First-principles data

crystal & system & functional & remark & Gibbs energy of reaction at 25 °C [kJ/mol] \\
\hline
conversion of H2O and SiH(SiH3)2(OSiH3) to Si(OH)(SiH3)2(OSiH3) and H2 in an aqueous medium & solutes in molecular (undissociated) form, 1 M in pure water, implicit solvation only & LC-ωPBE-D3(BJ)/SMD//B3LYP-D4 & checked against only a few measurements & -69.0 \\
conversion of H2O2 and GeH3(GeH3) to H2O and GeH2(OH)(GeH3) in an aqueous medium & solutes in molecular (undissociated) form, 1 M in pure water, implicit solvation only & LC-ωPBE-D3(BJ)/SMD//B3LYP-D4 & checked against only a few measurements & -354.0 \\